r2SCAN meta-GGA run on strontium zirconium oxide (#194) finished: density = 5.08 g/cc, energy above the lowest-energy combination of other phases = 123 meV per atom, cohesive energy (E_coh) = 6.66 eV/atom [experimental value: SrZrO3 (Pnma): density 5.48 g/cm³]
r2SCAN meta-GGA run on (131) FeGeSi30 surface (#1), without spin polarization (remark: may be polar) finished: surface energy = 1.6 J/m^2
r2SCAN meta-GGA run on Be15AuGe16P32 (#81) finished: density = 3.65 g/cc, energy above the lowest-energy combination of other phases = 20 meV per atom, cohesive energy (E_coh) = 3.91 eV/atom, N(EF) = 0.17 per eV per atom
r2SCAN+rVV10 run on beta-zirconium nitride iodide finished: net spin moment = 0.0 μB per atom
r2SCAN meta-GGA run on Cu9AcLi2 (#166) finished: atomic volume = 15 Å³ per atom
HSE06+D3 run on SbO2(CH4N2)(CH5PO3N2)3(OH) (P1) finished: net spin moment = 0.0 μB per atom
r2SCAN meta-GGA run on ordered CdTe0.875S0.125 (#216) finished: bulk elastic modulus = 42 GPa
r2SCAN+rVV10 run on WZrO4 (#141) finished: atomic volume = 10 Å³ per atom
r2SCAN+U run on MgFeVP4O14 (#1) finished: shear modulus = 44 GPa, modulus of elasticity = 108 GPa
r2SCAN+U run on Mo2Ca3O7 (#36) finished: heat of formation = -2.7 eV/atom
r2SCAN meta-GGA run on (10-10) Zr2Y3Sb3 surface (#193) finished: oxygen adsorption energy calculated with the r²SCAN functional = -3.017 eV
r2SCAN meta-GGA run on Y3Si2 (P4/mbm), (001) surface finished: surface energy = 1.3 J/m^2
r2SCAN+rVV10 run on YCCl (#12) finished: shear modulus = 19 GPa, modulus of elasticity = 49 GPa
r2SCAN meta-GGA run on WSi (P4/nmm) finished: ΔE for the lowest-energy site swap of two unlike atoms = 3.92 eV
r2SCAN+rVV10 run on La4PtSe3 (R-3m) finished: heat of formation = -2.0 eV/atom
G₀W₀@r2SCAN run on Bi2GeO5 (#36) finished: calculated G0W0 band gap = 4.10 eV [experimental value: Bi2GeO5 (orthorhombic, Cmc21): optical gap 3.35 eV (powder, nanostructure, from absorption edge near 370 nm, nanosheet microflowers, UV-vis diffuse reflectance)]